| crystal | symmetry | theory | lowest zone-center optical phonon frequency (negative if imaginary) [1/cm] |
|---|---|---|---|
| FeCoNi2 | Cm | MEAM (force field) | 151.6 |